Simulation summary

a free-standing (0001) film of 6 cation layers cut from wurtzite (P63mc) GaN, 2×2 cell, with 4 × (F⁻ added on the positive face and H⁺ added on the negative face) per 35 Å² cell
functional: r²SCAN+rVV10
remark: not checked against measurements; the relaxation didn't fully converge
mean bond length of F bound to 2 cations (at the polarization's positive face): 2.08 Å
mean Bader charge of F bound to 2 cations (at the polarization's positive face): -0.76 e
mean bond length of F bound to 3 cations (at the polarization's positive face): 2.17 Å
mean Bader charge of F bound to 3 cations (at the polarization's positive face): -0.77 e
mean bond length of N bound to 4 cations (at the polarization's positive face): 1.97 Å
mean Bader charge of N bound to 4 cations (at the polarization's positive face): -1.53 e